Within DFT (PBEsol), the band of the symmetric Ge-H stretch of GeH3 bonded to Si (one mode per cell) at the reacting site after the step GeH4(g) → GeH3* + H* (at an adatom and the nearest rest atom (bare Si and bare Si)) on clean Si(111)-2×2 with adatoms (1.5 nm² cell) (remark: not checked against measurements; the product may have lower forms) is found to have an IR intensity per cell with the field normal to the surface of 58 km/mol.